Task: estimate the DFT-HSE06 result for the Gd 3d5/2 core level of Gd3Al5O12 garnet.
Answer: binding energy from the valence band top 1179.39 eV